First-principles data

1. indium gallium oxide (amorphous, 3 In per 1 Ga), O atom (bonded to 3 In and 1 Ga; 2.60 Å from the defect) at an O vacancy holding one H (charge -1; as H on metal; the missing O was bonded to 3 In and 1 Ga; nearest metals Ga at 1.7 Å, In at 1.9 Å, In at 2.4 Å, In at 2.5 Å and In at 3.6 Å): r²SCAN (remark: not checked against measurements; a learned potential made the glass; it may ionize in a larger cell; metals trap two of the electrons, and in HSE06 such forms are almost never as stable as charge +1; without the cell's charged background, about 0.2 eV higher per unit of positive charge; with the core hole its sign may differ) initial-state oxygen 1s core-electron binding energy minus its mean value in the film without defects 0.69 eV, initial-state ΔBE(O 1s) vs. the same atom without the defect -0.15 eV
2. non-crystalline HfO$_{2}$ carrying 6.7 OH per nm² of surface, surface Hf atom (bonded to 6 O, and to I of the adsorbate; 3.2 Å below the adsorbate-free surface's top heavy atom) beside reacted SiI4 (split into I3Si (on O) and I (on Hf)), coverage 0.84 per nm²: PBEsol ΔSCF on r2SCAN+rVV10 geometries (remark: its lab check passed, but had no case like this; one small patch, and a learned potential made the glass; other products may be lower; less sure for a transition metal in a compound) ΔBE(Hf 4f7/2) vs. the substrate peak 0.28 eV
3. free-standing (0001) film of 6 cation layers cut from hexagonal (P-3m1) La$_{2}$O$_{3}$, indexed on a 3.9 × 3.9 × 6.1 Å cell, 2×2 cell, bare, doped with 1 Hf for La and 1 N for O per 53 Å² cell, dopants in the outermost cation layer: r2SCAN on r2SCAN+rVV10 geometries (remark: the same calculation in r2SCAN+rVV10 missed its lab check; includes a lasting rearrangement of the host) segregation energy from the film's middle (negative if favorable) -0.738 eV per Hf
4. clean (100) facet of the cubic polymorph of TaN (distorted structure), surface Ta atom (bonded to 5 N, and to C of the adsorbate; 0.6 Å below the adsorbate-free surface's top heavy atom; one of 2 alike) beside intact adsorbed benzene, coverage 0.65 per nm²: r2SCAN on r2SCAN+rVV10 geometries (remark: the thin slab distorts; the surface is metastable, as it has a lower form) ground-state Bader charge of Ta 1.94 e, Bader charge of Ta with the core hole (hole charge included) 1.42 e, CLS_max − CLS_min for Ta 4f7/2 over like atoms (initial state) 0.09 eV
5. reaction Me-amd* → CH3NC(CH3)NCH2* + H* on Ru(10-15) precovered with 23.6 B per nm², 1.35 nm² cell, Me-amd: N,N'-dimethylacetamidinate: harmonic transition-state theory on RPBE//rev-vdW-DF2 (remark: the surface itself rearranges; the barrier may be far too high, as the path may not begin at the reactant's lowest pose; the search may have missed a lower arrangement of the layer; the barrier may be too low, as DFT didn't follow the whole path) log10 k$_{b}$ (s⁻¹ per site, unit coverages) at 300 °C -7.9
6. NH$_{2}$/NH$_{3}$-terminated GaN(0001) (3:1 ratio, one ligand on every top Ga), etch step *Ga + *NH2 + HCl(g) + H2O(g) → *Ga-Cl + H2O(g) + NH3(g) (HCl turning NH2 into NH3, with H2O as the proton's relay), 1.05 nm² cell: r2SCAN+rVV10 (remark: the polar slab has an unscreened field; the saddle may be that of another motion) zero-point correction to the activation barrier (from an intermediate) -0.07 eV, zero-point vibrational energy correction to the TS energy, with separated reactants as the zero of energy 0.21 eV
7. Al$_{2}$O$_{3}$-covered 4H-SiC(0001), interstitial H (charge -1; 2.9 Å into the amorphous Al2O3 from the interface at the Si face (0001) of 4H-SiC; nearest its centre are H at 0.0 Å, Al at 1.5 Å and Al at 1.9 Å) in a stack: PBEsol on HSE06 geometries (remark: atoms' shifts narrowly missed their lab check; one small model of the interface; includes a wider rearrangement of the stack) defect-induced initial-state Al 2p CLS of a single atom at 1.5 Å from the centre of the defect -1.38 eV, defect-induced initial-state Al 2p CLS of a single atom at 1.9 Å from the centre of the defect -0.36 eV, defect-induced initial-state O 1s CLS of a single atom at 2.0 Å from the centre of the defect -1.74 eV, initial-state O 1s core-electron binding energy shift (ΔCEBE) induced by the defect on one atom lying 2.5 Å from its centre, the lower in value of 2 classes at that radius -1.43 eV, initial-state O 1s BE shift due to the defect for the atom with the higher of 2 distinct values 2.5 Å from its center -0.20 eV, mean initial-state O 1s core-electron binding energy shift (ΔCEBE) induced by the defect on 2 atoms lying 2.6 Å from its centre -0.32 eV
8. indium gallium oxide (amorphous, 1 In per 5 Ga), Ga atom (bonded to 4 O; 3.50 Å from the defect) at an O vacancy (charge +2; the missing O was bonded to 3 Ga; nearest metals Ga at 1.8 Å, Ga at 1.9 Å, Ga at 3.3 Å, Ga at 3.5 Å and Ga at 3.6 Å): r²SCAN (remark: such values missed their lab check; a learned potential made the glass; includes a lasting rearrangement of the glass) ⁷¹Ga quadrupolar coupling constant C_Q 26.3 MHz, EFG tensor asymmetry 0.40
9. amorphous MgAl2O4, one Ne atom, at one cell's bottleneck, in a ring of 2 Al, 2 Mg and 4 O atoms, centred 1.2 Å from the nearest atom of the undisturbed glass, closest contact Ne to Mg 1.93 Å: r2SCAN+rVV10 (remark: a learned potential made the glass; bonds of the glass change) length of the diffusive jump over the energy barrier 3.9 Å, maximum net host-atom displacement Δr$_{max}$ for the jump 1.1 Å, E$_{TS}$ − E(shallower site) for that single hop at coarser settings 1.72 eV, E$_{TS}$ − E(deeper site) for that single hop at coarser settings 2.12 eV
10. A-type lanthanum(III) oxide, substitutional Si impurity at the La site next to the H interstitial, charge +2, C1 but nearly Cs symmetry, local vibrational mode: the 3rd highest of 7: r²SCAN (remark: may depend on the cell's size and k-points) fraction of the mode's kinetic energy localized on the defect's Si atom 0.45, fractional contribution to the mode's kinetic energy from the larger contributor of 2 oxygen atoms 1.65 Å from the defect's silicon 0.28, proportion of the vibrational mode's kinetic energy carried by an O neighbour 1.65 Å away from the Si of the defect (lesser share of 2 such neighbours) 0.18, fraction of the mode's kinetic energy localized on the defect's H atom 0.05, tilt of the defect Si atom's oscillation direction away from the c-axis 89 degrees
11. 6-atom Mn nucleus on a Rh(111) substrate, unreacted with the surface: RPBE (remark: the same calculation in r2SCAN+rVV10 missed its lab check) heaped or upright form energy, taken relative to the flat-lying form 1.19 eV
12. aqueous conversion of [Ca(C2H5O7P2)(H2O)6]⁻ (distorted capped trigonal prismatic, singlet, ligand bound by 1 phosphoryl O, protonated at alcohol O and phosphoryl O) to [Ca(C2H5O7P2)(H2O)5]⁻ (pentagonal bipyramidal, singlet, ligand bound by 2 phosphoryl O, protonated at alcohol O and phosphoryl O), balanced by liquid water; ligand, in any protonation state: 1-hydroxyethane-1,1-diphosphonate: LC-ωPBE-D3(BJ)/SMD//B3LYP-D4 with no outer waters (remark: not checked against measurements) standard free energy change ΔG° at 25 °C -6.5 kJ/mol
13. dipalladium silicide (P$\bar{6}$2m), Mg interstitial: r²SCAN (remark: not checked against measurements) dissolution energy of Mg, referenced to bulk Mg -0.26 eV
14. Zn at the Σ27 (115)[1-10] symmetric tilt grain boundary in fcc Cu, substituting for Cu, 1.0 solute atoms per nm²: r2SCAN + Landauer transport (remark: this method missed its lab check on pure metals' clean boundaries; may depend on the cell's size; may not be converged; the boundary changed form in its last relaxation) additional specific resistance due to the solute -0.001 fΩ m², specific resistance (resistance × area) 0.120 fΩ m², mean electron reflection probability 12.0 %, G/A (Landauer) 0.9944 ×10¹⁵ S/m²
15. reaction Ti(CH3CH(CH3)O)4* → Ti(CH3CH(CH3)O)3(CH3C(CH3)O)* + H* on Si-terminated C54-TiSi2(111) precovered with 4.4 I per nm², 1.82 nm² cell: rev-vdW-DF2 (remark: this method missed its lab check on clean surfaces' barriers) reaction barrier measured from the adsorbed reactant 1.26 eV, apparent activation energy relative to the gas-phase reactant 0.49 eV
16. borosilicate glass (4 B : 15 Si) with a single Rh interstitial, mean over cells' lowest sites: PBEsol on r2SCAN geometries (remark: not checked against measurements; the glass is a bond-switching model; inside a band) (+2/+3) level relative to the valence band maximum -0.92 eV